Computed values

crystal & case & theory & remark & total energy difference with respect to the Pca2_1 ferroelectric film [meV per formula unit] \\
\hline
Pca2₁ Hf0.5Zr0.5O2 with 3.12% Be on cation sites, compensated by vacancies on 1.56% of O sites & lattice-matched to the polar phase's (001) plane under +2% biaxial strain, own minimum-energy orientation, cation disorder from a single Zr16Hf15BeO63 SQS & HSE06 on r2SCAN+rVV10 geometries & not checked against measurements & -14.8 \\
polar orthorhombic (Pca21) Hf0.5Zr0.5O2 with Sr on 3.12% of the cation sites and compensating vacancies on 1.56% of the O sites & clamped to the polar phase's (111) plane at +2% biaxial strain, in its own lowest orientation, one quasi-random Zr16Hf15SrO63 cell & r2SCAN meta-GGA & not checked against measurements & 0.0 \\
tetragonal (P42/nmc) Hf0.5Zr0.5O2 with Ga on 12.5% of the cation sites and compensating vacancies on 3.12% of the O sites & clamped to the polar phase's (111) plane at 0% biaxial strain, in its own lowest orientation, one quasi-random Hf14Zr14Ga4O62 cell & DFT-LDA & the same calculation in r2SCAN+rVV10 missed its lab check; the tetragonal cell is distorted, and is tetragonal only on average & -37.8 \\
Sn-doped tetragonal Hf0.5Zr0.5O2 (P42/nmc) with 6.25% of the cation sites substituted & lattice-matched to the polar phase's (111) plane under 0% biaxial strain, own minimum-energy orientation, cation disorder from a single Hf15Zr15Sn2O64 SQS & r2SCAN meta-GGA & the same calculation in r2SCAN+rVV10 missed its lab check & 50.3 \\
charge-compensated Y-doped tetragonal ZrO2 (P42/nmc) with Y on 12.5% of cation sites and vacancies on 3.12% of O sites & lattice-matched to the polar phase's (111) plane under +2% biaxial strain, own minimum-energy orientation, cation disorder from a single Zr28Y4O62 SQS & DFT (PBEsol) & the same calculation in r2SCAN+rVV10 missed its lab check; the polar phase is strongly distorted; a more distorted form of the stress-free polar phase is lower; the tetragonal cell is distorted, and is tetragonal only on average & -38.2 \\
Lu-doped m-ZrO2 (P21/c), 6.25 cat% Lu, with 1.56% compensating O vacancies & lattice-matched to the polar phase's (001) plane under +2% biaxial strain, own minimum-energy orientation, cation disorder from a single Zr30Lu2O63 SQS & HSE06 on r2SCAN+rVV10 geometries & not checked against measurements & -91.7 \\
charge-compensated Gd-doped tetragonal Hf0.5Zr0.5O2 (P42/nmc) with Gd on 12.5% of cation sites and vacancies on 3.12% of O sites & lattice-matched to the polar phase's (001) plane under +2% biaxial strain, own minimum-energy orientation, cation disorder from a single Hf14Zr14Gd4O62 SQS & HSE06 on r2SCAN+rVV10 geometries & the same calculation in r2SCAN+rVV10 missed its lab check; the tetragonal cell is distorted, and is tetragonal only on average & 13.4 \\
Pca2₁ Hf0.5Zr0.5O2 with 3.12% Ba on cation sites, compensated by vacancies on 1.56% of O sites & lattice-matched to the polar phase's (001) plane under -3% biaxial strain, own minimum-energy orientation, cation disorder from a single Zr16Hf15BaO63 SQS & HSE06 on r2SCAN+rVV10 geometries & not checked against measurements & -63.2 \\
polar orthorhombic (Pca21) HfO2 with Be on 3.12% of the cation sites and compensating vacancies on 1.56% of the O sites & clamped to the polar phase's (001) plane at +2% biaxial strain, in its own lowest orientation, one quasi-random Hf31BeO63 cell & HSE06 on r2SCAN+rVV10 geometries & not checked against measurements & -4.5 \\
monoclinic (P21/c) ZrO2 with uncompensated vacancies on 1.56% of the O sites & clamped to the polar phase's (001) plane at +2% biaxial strain, in its own lowest orientation, Zr32O63 cell & DFT-LDA & not checked against measurements & -63.6 \\
charge-compensated La-doped tetragonal HfO2 (P42/nmc) with La on 6.25% of cation sites and vacancies on 1.56% of O sites & lattice-matched to the polar phase's (001) plane under -1% biaxial strain, own minimum-energy orientation, cation disorder from a single Hf30La2O63 SQS & DFT-LDA & the same calculation in r2SCAN+rVV10 missed its lab check; the tetragonal cell is distorted, and is tetragonal only on average & 25.2 \\
Pca2₁ Hf0.5Zr0.5O2 with 12.5% Y on cation sites, compensated by vacancies on 3.12% of O sites & lattice-matched to the polar phase's (111) plane under 0% biaxial strain, own minimum-energy orientation, cation disorder from a single Hf14Zr14Y4O62 SQS & r2SCAN+rVV10 & not checked against measurements & 0.0 \\
polar orthorhombic (Pca21) Hf0.5Zr0.5O2 with Zn on 3.12% of the cation sites and compensating vacancies on 1.56% of the O sites & clamped to the polar phase's (111) plane at -2% biaxial strain, in its own lowest orientation, one quasi-random Zr16Hf15ZnO63 cell & DFT (PBEsol) & not checked against measurements & 0.0 \\
antipolar orthorhombic (Pbca) HfO2 with Sn on 6.25% of the cation sites & clamped to the polar phase's (001) plane at +2% biaxial strain, in its own lowest orientation, one quasi-random Hf30Sn2O64 cell & r2SCAN+rVV10 & not checked against measurements & -21.0 \\
Pca2₁ HfO2 with 6.25% Nd on cation sites, compensated by vacancies on 1.56% of O sites & lattice-matched to the polar phase's (001) plane under -2% biaxial strain, own minimum-energy orientation, cation disorder from a single Hf30Nd2O63 SQS & DFT (PBEsol) & not checked against measurements & -22.7 \\
monoclinic P21/c Hf0.5Zr0.5O2 co-doped with Y (6.25%) and Ta (6.25%) on the cation sublattice & lattice-matched to the polar phase's (001) plane under -2% biaxial strain, own minimum-energy orientation, cation disorder from a single Hf14Zr14Y2Ta2O64 SQS & r2SCAN+rVV10 & not checked against measurements & -23.3 \\